DFT results

| Compound | Symmetry | Theory | Remark | Result |
|---|---|---|---|---|
| AgScSe2 | P-3m1 | HSEsol | - | formation energy per atom -1.30 eV atom⁻¹ |
| KBaBiF6 | P3 | hybrid DFT (HSE06) | - | net spin moment 0.00 μB/atom |
| LiCrTcO4 | P4122 | r2SCAN+U | - | formation energy per atom -2.13 eV atom⁻¹ |
| Cs2CrCl4 (dicesium chromium tetrachloride) | Cmce | r2SCAN+U | - | mean atomic volume 32.5 Å³/atom |
| Rb2Pd3S4 | P6222 | HSEsol | - | formation energy per atom -0.91 eV atom⁻¹ |
| full-Heusler Co2FeIn | - | DFT (PBE) | - | site magnetic moment (max.) 2.86 Bohr magnetons; magnetization 1.12 T; absolute DOS spin polarization at EF 19 %; ferromagnetic stabilization energy relative to the lowest competing magnetic order 129 meV per magnetic atom |
| Si16Sb8As30Te9 | P-3 | r2SCAN+rVV10 | - | formation energy per atom -0.07 eV atom⁻¹ |
| LuPb2 | Cmcm | DFT (r2SCAN) | - | formation energy per atom -0.35 eV atom⁻¹ |
| BaMg2Cd6 | R-3m | DFT (r2SCAN) | - | mean atomic volume 25.3 Å³/atom |
| FeCo5Ge4 | Cm | DFT (PBE) | - | formation energy per atom -0.15 eV atom⁻¹ |
| NaZn4As3 | R-3m | DFT (r2SCAN) | - | shear elastic modulus 30 GPa; elastic modulus (E) 74 GPa |
| ordered Hf0.75Zr0.25C | Pm-3m | DFT (r2SCAN) | - | mean atomic volume 12.6 Å³/atom |
| Li2Mn2OTe2 | I4/mmm | DFT (r2SCAN) | - | maximum altermagnetic spin splitting 1.18 eV; mean altermagnetic spin-splitting energy ⟨ΔE⟩ 0.446 eV; energy of the lowest non-altermagnetic order relative to the lowest altermagnetic order 0.9 meV per magnetic atom |
| Co11O16 | C2/m | r2SCAN+U | - | D_calc 5.78 g cm⁻³; N(EF) 0.184 per eV per atom |
| Na2SrV3O9 | P21/c | r2SCAN+U | the magnetic order is undecided | net spin moment 0.07 μB/atom |
| CaLu2UN4 | I4/mmm | DFT (r2SCAN) | - | site magnetic moment (max.) 0.91 Bohr magnetons; magnetization 0.00 T; absolute DOS spin polarization at EF 0.0 %; ferromagnetic stabilization energy relative to the lowest competing magnetic order -11 meV per magnetic atom |